Calculated properties

crystal  system  method  remark  k_B T² d ln k_des/dT for molecular desorption at 250 °C [eV]  log10(k_des/s⁻¹) for molecular desorption at 150 °C  log10(k_des/s⁻¹) for molecular desorption at 250 °C  log10(k_des/s⁻¹) for molecular desorption at 350 °C  log10(k_des/s⁻¹) for molecular desorption at 450 °C
methyl-functionalized amorphous SiO2 (model of SiOCH) with 2.8 Si-CH3/nm² and 1.4 OH/nm²  pyridine adsorbed, surface cell area 1.45 nm²  transition-state theory on rev-vdW-DF2//r2SCAN+rVV10  not checked against measurements; one patch of a glass that a learned potential made; the slab may have a lower form  0.71  8.1  9.7  10.8  11.6
amorphous HfO2 with 6.7 OH per nm²  H2O adsorbed on a full inhibitor layer of methanesulfonic acid (bound by MeSO3H + OH* → CH3SO3* + H2O; 4.2 per nm²), 1.19 nm² cell  transition-state theory on HSE06-D3(BJ)//r2SCAN+rVV10  r2SCAN+rVV10 missed its lab check on layers' densities and losses; one patch of a glass that a learned potential made  0.75  7.7  9.4  10.5  11.3